DFT results

Compound; Symmetry; System; Functional; Remark; Result
In-Zn-O in the amorphous phase (In:Zn at. ratio 1:1); -; "O atom (neighbours Zn at 1.85 Å (which has 3 O), Zn at 2.01 Å (4 O), Zn at 2.07 Å (4 O), In at 2.09 Å (5 O); 3.67 Å from the defect) at an O vacancy (charge +2; the missing O was bonded to 1 In and 2 Zn; nearest metals Zn at 2.0 Å, In at 2.1 Å, Zn at 2.4 Å, Zn at 3.4 Å and Zn at 3.4 Å)"; LAK ΔSCF on r2SCAN geometries; "not checked against measurements; a learned potential made the glass; includes a lasting rearrangement of the glass; without the cell's charged background, about 0.2 eV higher per unit of positive charge"; O 1s core-level binding energy shift relative to the O average in the defect-free film 0.64 eV
In-Ga-O in the amorphous phase (In:Ga at. ratio 3:1); -; O atom (bonded to 3 In at 2.05 to 2.18 Å), defect-free, melt-quenched sample 8; r²SCAN; "such values missed their lab check; a learned potential made the glass"; "C_Q (e²qQ/h) of ¹⁷O 5.40 MHz; quadrupole asymmetry parameter η 0.43"
initially bare TiN(100), with N replaced by 3 F at 8.4 per nm²; -; recoil ejection of F from the surface, T = 0 K, cell area A = 0.71 nm², outward recoil ⊥ surface, outermost F bound to 1 surface Ti; RPBE on r2SCAN geometries; not checked against measurements; unrelaxed binding energy of F (cost of removal as a neutral atom, all atoms fixed) 6.18 eV
ordered Hf0.5Zr0.5O2; No. 7; Sc-for-Hf substitution adjacent to a Sc-for-Hf substitution, polar orthorhombic phase, Hf and Zr in alternate (001) planes, charge -1, spin 1/2, about C1 symmetry, nucleus: Sc with 7 O at 2.06 to 2.30 Å, part of the defect, 2.25 Å from the atom with the most spin; DD-PBE0 on HSE06 geometries; "not checked against measurements; this charge is never the stable one"; ⁴⁵Sc quadrupolar coupling constant CQ 14.1 MHz
SiH3SiH2SiH2 adsorbed on the F-precovered (14.5 nm⁻²), Si-terminated (112) surface of tetragonal MoSi2; -; lateral cell area: 1.24 nm²; rev-vdW-DF2; "the surface itself rearranges; the layer rearranges into a higher form than its reference, and a lower one may exist; the layer has a lower arrangement that the search missed; may include a further rebuilding of the surface"; "shortest Si_ads–Si_surf distance 2.41 angstrom; largest Si-H bond length inside the adsorbate 1.50 angstrom; maximum Si-Si bond length within the adsorbate 2.35 angstrom"
amorphous In-Ga oxide (In:Ga = 1:1); -; "O atom (bonded to 3 In and 1 Ga; 3.21 Å from the defect) at an O vacancy holding one H (charge +1; as H on metal; the missing O was bonded to 3 Ga; nearest metals Ga at 1.7 Å, Ga at 2.0 Å, Ga at 2.3 Å, Ga at 3.3 Å and In at 3.5 Å)"; LAK on r2SCAN geometries; "such values missed their lab check; a learned potential made the glass"; C_Q (e²qQ/h) of ¹⁷O -2.03 MHz
In-Ga-O in the amorphous phase (In:Ga at. ratio 2:1); -; "O atom (bonded to 3 In and 1 Ga; 2.75 Å from the defect) at an O vacancy (charge +2; the missing O was bonded to 2 In and 1 Ga; nearest metals Ga at 2.0 Å, In at 2.3 Å, In at 2.5 Å, Ga at 2.7 Å and In at 3.0 Å)"; HSE06 on r2SCAN geometries; "such values missed their lab check; a learned potential made the glass; the sign means little, as η is near 1"; C_Q (e²qQ/h) of ¹⁷O 2.74 MHz
prereaction complex for gas-phase formation of Cu(C2H5)I2 from CuI and CH3CH2I by oxidative addition (OA); -; singlet spin state; ωB97M-V//ωB97X-D3(BJ); not checked against measurements; relative enthalpy at 298 K (vs. separated reactants) -104.9 kJ mol⁻¹
In-Zn-O in the amorphous phase (In:Zn at. ratio 1:3); -; "O atom (neighbours Zn at 1.91 Å (which has 4 O), Zn at 1.93 Å (4 O), Zn at 1.93 Å (4 O), Zn at 2.46 Å (5 O); 3.02 Å from the defect) at interstitial H (charge -1; as H on metal; nearest metals Zn at 1.6 Å, Zn at 1.7 Å, Zn at 2.8 Å, Zn at 3.1 Å and Zn at 3.2 Å)"; r2SCAN ΔSCF; "not checked against measurements; a learned potential made the glass; usually not the lowest form at this charge; includes a lasting rearrangement of the glass; without the cell's charged background, about 0.2 eV higher per unit of positive charge"; O 1s core-level binding energy shift relative to the O average in the defect-free film -0.27 eV
Zr3Al; No. 221; random distribution of Al on the Zr sublattice, concentration 8% on the zirconium sublattice, 5.8 per 100 sites overall; r2SCAN on PBEsol geometries; -; Fermi-level DOS per atom 0.72 states/(eV atom)
pristine rutile GeO2(110) after adsorption of 2.8 HF/nm²; -; reaction HF(g) → HF(surface, split or whole), A = 1.07 nm² per surface cell; (RPA+rSE)@PBEsol//r2SCAN+rVV10; "not checked against measurements; sensitive to the slab's thickness"; mean energy of reaction for building up this coverage from zero -1.72 eV
vacancy-compensated Ge-doped zinc-blende Zn0.67Mg0.33O (Ge on 4.17% and vacancies on 4.17% of cation sites); -; fully relaxed, single Zn28Mg16Ge2O48 SQS; HSE06 on r2SCAN+rVV10 geometries; not checked against measurements; energy above the wurtzite phase 46.7 meV per formula unit
ruthenium aluminide; No. 221; Hf diffusion via vacancies, at an Al lattice site with a paired Al vacancy, rich limits bounded by the pure elements or by spontaneously forming vacancies, no competing compounds included; RPBE on r2SCAN geometries; "the same calculation in r2SCAN missed its lab check; a structure wasn't relaxed in its final electronic state; the vacancy wasn't relaxed in its final electronic state; diffusion in real samples may be far faster"; "diffusion activation energy at the equilibrium vacancy concentration under Ru-rich conditions 5.36 eV; diffusion activation energy at the equilibrium vacancy concentration under Al-rich conditions 6.63 eV"
amorphous HfO2 with 6.7 OH per nm²; -; Si atom (bonded to 4 I, and to 2 O of the surface) of intact adsorbed SiI4, coverage 0.84 per nm²; r2SCAN ΔSCF on r2SCAN+rVV10 geometries; "its lab check passed, but had no case like this; one small patch, and a learned potential made the glass; at best metastable, as a reacted form is lower"; EB(Si 2p3/2) (adsorbate-free surface E_vac = 0, calibrated to one experimental line) 107.01 eV
tetragonal barium titanate; No. 99; Nb-for-Ba substitution; r²SCAN; "the perfect host is probably unstable at 0 K; the spin is unsure"; "N_unpaired (q = +3) 0.0; N_unpaired (q = +2) 1"
an extra Sn atom in amorphous W50Si20N30; -; relaxed from the largest voids, mean over sites; RPBE on r2SCAN geometries; "the same calculation in r2SCAN missed its lab check; a learned potential made the glass; other atoms move most in some hops; single hops understate the barrier to diffusion"; "Em of the easiest single hop 1.99 eV; saddle-point solution energy of the lowest-barrier hop vs. bulk Sn 3.77 eV"